Calculated properties

Compound, Space group, Case, Theory, Remark, Result
In4Ga2P3Sb3, Cm, +1.6% biaxial strain in the (001) plane, LDA, -, calculated electronic band gap 0.00 eV
ordered Cd₀.₂Hg₀.₂Zn₀.₆Te, "Cm, No. 8", uniaxial [001] strain of +1%, HSE06@PBE, -, calculated electronic band gap 1.42 eV
Ni4GeSi3, Pm, +2.4% shear strain between [001] and [100], PET-OMat-S (machine-learned potential), -, total energy per atom referenced to zero strain 2.674 meV per atom; shear stress component 2.837 GPa
Ni4SiGe3, Pmn21, +1.5% uniaxial strain along [001], LDA, -, cell volume per atom 12.4 Å3/atom
Li4MnCo3O8, R-3m, "-3% biaxial strain in the (0001) plane, other dimensions held", PBE, -, net magnetization 0.12 μB per atom
Zr₃VN, "Cmcm, No. 63", -, PET-OMat-S (machine-learned potential), without LO-TO splitting, maximum zone-center phonon frequency (no LO-TO splitting) 497 cm^-1
InSnO₃Br, "Pmmm, No. 47", +2.4% biaxial (001) strain at constant perpendicular cell length, PBE, -, calculated electronic band gap 0.00 eV
ZrGeO4, Cmmm, -, LDA, -, calculated electronic band gap 1.02 eV
Ca₂GaSb, "Amm2, No. 38", -, LDA, -, cell volume per atom 26.0 Å3/atom
Li₂BiNbO₆, "R3, No. 146", -1.5% biaxial (0001) strain at constant perpendicular cell length, PBEsol, -, ⟨dNN⟩ 1.948 Å; d_min(Nb–first shell) 1.920 Å; maximum distance from Nb to its first-shell neighbors 2.039 Å
alpha-NaAlO₂, -, under biaxial strain of +2.4% in the (0001) plane, GLLB-SC, -, me* 0.44 m_e
Zr₂TiNiSi₄, "Pm, No. 6", -3% biaxial (010) strain at constant perpendicular cell length, PBEsol, -, calculated electronic band gap 0.00 eV